formula, space group, system, method, result
Ta3Ti2V2C7, R-3m, -, r2SCAN+SOC, density of states within about 0.4 eV of the Fermi level 0.342 states/eV per atom
scandium indium chromium oxide ScIn₂CrO₆, R3, -, mBJ, mean electron effective mass 0.52 electron masses
FeP4, -, "(110) film, about 9 Å thick, with Sb for the outermost P", PBEsol, calculated band gap 0.53 eV
cobalt manganese sulfide CoMnS₃, P2₁/m, "(010)-oriented surface, 8.2 Å thin film", r²SCAN, density of states within about 0.2 eV of the Fermi level 0.298 states/eV per atom; spin polarisation near the Fermi level 90.25 %; largest spin moment on one atom 3.730 μB
CrSCl, Pmmn, "sheet, 2 layers", r2SCAN+rVV10, largest spin moment on one atom 2.888 μB
gold nickel antimonide AuNiSb, F4̄3m, -, r²SCAN, density of states within about 0.2 eV of the Fermi level 0.514 states/eV per atom; mean Fermi velocity 7.862 10⁵ m/s
Zr-Ta compound ZrTa₂, Fd3̄m, -, r²SCAN, density of states within about 0.4 eV of the Fermi level 1.836 states/eV per atom
Sr-Ni-Ga compound SrNiGa₃, I4mm, -, MS0, density of states within about 0.4 eV of the Fermi level 0.486 states/eV per atom